rhombohedral lead metastannate (PbSnO3) [#148], (0001)-oriented surface | r²SCAN+rVV10 | surface energy γ: 0.2 J m-2
orthorhombic La2O5Sn [#62], (110)-oriented surface | r2SCAN | surface energy γ: 0.9 J m-2
hexagonal Hf3Zr [#194], (21-31)-oriented surface | r2SCAN | surface energy γ: 2.1 J m-2
triclinic Cd2Na13 [#2], (011)-oriented surface | r²SCAN+rVV10 | surface energy γ: 0.3 J m-2
tetragonal Ag4Ga2Na [#136], (211)-oriented surface | r2SCAN | surface energy γ: 0.8 J m-2
rhombohedral silicon monotelluride (SiTe) [#160], (01-15)-oriented surface | r²SCAN+rVV10 | surface energy γ: 0.4 J m-2
CaVO2 [R-3m], (10-14) surface | r²SCAN+U | surface energy γ: 1.0 J m-2
hexagonal chromium dinitride (CrN2) [#194], (10-14)-oriented surface, no spin | r2SCAN | surface energy γ: 2.8 J m-2
Ti5Ru [P4/mmm], (001) surface | r2SCAN | surface energy γ: 1.7 J m-2
ZnTi3N2 [P63/mmc], (20-23) surface | r2SCAN | surface energy γ: 2.0 J m-2
tetragonal Cd11In [#141], (100)-oriented surface | r2SCAN (remark: perhaps lowered by a distortion) | surface energy γ: 0.5 J m-2
orthorhombic strontium lutetium oxide (SrLu2O4) [#62], (100)-oriented surface | r2SCAN | surface energy γ: 1.2 J m-2